According to PBEsol ΔSCF on r²SCAN+rVV10 geometries, an O atom (in C6H17HfN2O; bonded to H and Hf, and to La of the surface; accepting an H bond from O) of the adsorbed product of the step O-Hf(NEtMe)3* + H2O → O-Hf(NEtMe)2(OH)* + HNEtMe (earlier: Hf(NEtMe)4 binds at O-H and loses NEtMe as HNEtMe) on hydroxylated (0001) surface of hexagonal La2O3 with 10.0 OH groups per nm² (surface concentration Γ = 0.83 nm⁻²) (remark: not checked against measurements; one of several forms of this termination; the surface is metastable, as it has a lower form; the product may have lower forms; a little less sure, as it converged slowly) has an E_B(O 1s) − E_B(O 1s of O bonded to 2 H in gas-phase H2O) of -5.02 eV.